DFT results

- the reaction Al(C2H5)2* → Al(C2H5)* + C2H5* on Al-terminated Al3Ta(110): harmonic transition-state theory on optB88-vdW//rev-vdW-DF2 (remark: the same calculation in rev-vdW-DF2 missed its lab check on barriers; no saddle was found on the path) base-10 logarithm of the forward reaction rate constant in s⁻¹ at 200 °C 10.7, base-10 logarithm of the forward reaction rate constant in s⁻¹ at 300 °C 11.2, base-10 logarithm of the forward reaction rate constant in s⁻¹ at 400 °C 11.6, log10 kb (s⁻¹ per site, unit coverages) at 300 °C 13.1